First-principles data

KNa₂Cl₃ (P-3m1) by r²SCAN → in-plane (ab) hole effective mass 4.8 m_0, effective hole mass along the crystallographic c axis 3.8 m_0
CsTa(PO₄)₂ (C2/m) by r²SCAN → hole effective mass along the b axis 2.6 m_0, hole effective mass along a direction 16° from [10−1] 14 m_0, hole effective mass along a direction 17° from [101] 20 m_0
KMg(NH)(NH₂) (Pnma) by r²SCAN → hole effective mass along the b axis 0.65 m_0, effective hole mass along the crystallographic c axis 48 m_0
Rb5AgO2S (P4/mmm) by r²SCAN+rVV10 → in-plane (ab) hole effective mass 1.8 m_0, effective hole mass along the crystallographic c axis 24 m_0
LiAc₂CoO₆ (I4/mmm) by r²SCAN+U → in-plane (ab) hole effective mass 2.6 m_0, effective hole mass along the crystallographic c axis 3.0 m_0
C₂₁H₁₅FO (C2) by r²SCAN+rVV10 → hole effective mass along the b axis 43 m_0
C₁₆H₁₃BrO₂ (P2₁) by r²SCAN+rVV10 → hole effective mass along the b axis 9.0 m_0, hole effective mass along [10−1] 15 m_0, hole effective mass along a direction 17° from [101] 45 m_0
Ac₂GeBr₂ (P-3m1) by r²SCAN+rVV10 → in-plane (ab) hole effective mass 0.79 m_0, effective hole mass along the crystallographic c axis 40 m_0